DFT results

Calculations on PbTe3S [Cm] with r2SCAN meta-GGA (remark: doubtful: it includes the strain energy of another functional's geometry) yield a formation energy from the elements of -0.08 eV per atom.

With DFT (PBEsol), we obtain for CoP4 [No. 71] a formation energy from the elements of -0.03 eV per atom.

With DFT-LDA, we obtain for MoNi [No. 123] (remark: doubtful: it includes the strain energy of another functional's geometry) a formation energy from the elements of 0.11 eV per atom.

Calculations on CoRuGeSi [No. 99] with MS2 (remark: doubtful: it includes the strain energy of another functional's geometry) yield a formation energy from the elements of -0.15 eV per atom.

Calculations on SnCdSi2O6 [No. 15] with DFT-LDA (remark: doubtful: it includes the strain energy of another functional's geometry) yield a formation energy from the elements of -2.36 eV per atom.

Calculations on NbSiBi [No. 129] with DFT (PBEsol) yield a formation energy from the elements of -0.29 eV per atom.

With PET-OMat-S (machine-learned potential), we obtain for K2LuCuI6 [No. 225] a formation energy from the elements of -1.18 eV per atom.

With PBE+D3, we obtain for AlGaN2 [No. 123] a formation energy from the elements of -0.71 eV per atom.

With DFT-LDA, we obtain for 1T-HfSe2 [No. 164] a formation energy from the elements of -1.35 eV per atom.

Calculations on ZrVN2 [No. 123] with MS2 (remark: doubtful) yield a formation energy from the elements of -1.46 eV per atom.

With MACE-MPA-0 (machine-learned potential), we obtain for Pb6HgZnSe8 [No. 10] a formation energy from the elements of -0.49 eV per atom.

With DFT-LDA, we obtain for TaWS2Se2 [No. 187] (remark: doubtful: it includes the strain energy of another functional's geometry) a formation energy from the elements of -0.92 eV per atom.

Calculations on AuAg2Sn [No. 225] with SCAN yield a formation energy from the elements of 0.06 eV per atom.

With DFT (PBEsol), we obtain for AlIn3O6 [No. 146] a formation energy from the elements of -1.99 eV per atom.

Calculations on SnCO4 [No. 9] with DFT (PBE) yield a formation energy from the elements of -1.20 eV per atom.

With MACE-MPA-0 (machine-learned potential), we obtain for lithium formate monohydrate (LiCH3O3) (remark: doubtful: it includes the strain energy of another functional's geometry) a formation energy from the elements of -1.39 eV per atom.

With DFT (PBEsol), we obtain for Pt2AgZn [P4/mmm] a formation energy from the elements of -0.29 eV per atom.

Calculations on B2 AuZn with r2SCAN meta-GGA yield a formation energy from the elements of -0.22 eV per atom. Experiment gives it a formation enthalpy of -46.1 kJ/mol (298 K).

With r²SCAN+rVV10, we obtain for Sn4PbGe3 [No. 6] (remark: doubtful: it includes the strain energy of another functional's geometry) a formation energy from the elements of 0.09 eV per atom.

Calculations on zinc-blende ZnSe [F-43m] with PBE+D3 yield a formation energy from the elements of -0.70 eV per atom. In experiments on it, the formation enthalpy is -163 kJ/mol (298 K).

Calculations on Bi7AsTe4 [No. 156] with SevenNet-0 (machine-learned potential) (remark: doubtful: it includes the strain energy of another functional's geometry) yield a formation energy from the elements of -0.10 eV per atom.

Calculations on IrPt7Si8 [No. 6] with LAK (remark: doubtful: it includes the strain energy of another functional's geometry) yield a formation energy from the elements of -0.63 eV per atom.

With SevenNet-0 (machine-learned potential), we obtain for Ge2SnTiO6 [No. 123] a formation energy from the elements of -1.46 eV per atom.

Calculations on TaNbSe5 [No. 38] with PET-OMat-S (machine-learned potential) yield a formation energy from the elements of -0.38 eV per atom.